Simulation summary

| Compound | Case | Theory | Shortest Ti-Ir distance from the solute [Å] | Shortest Ti-Al distance from the solute [Å] | Bader charge of the Ti solute [e] | Hirshfeld spin moment of the Ti solute [μB] | Atomic volume of the Ti solute (Voronoi) [Å3] |
|---|---|---|---|---|---|---|---|
| Ti_Ir at the Σ3 (112)[1-10] STGB in CsCl-type IrAl | most stable solute configuration, Γ = 1/0.88 atoms/nm² | r²SCAN | 2.53 | 2.64 | 1.08 | 1.09 | 14.6 |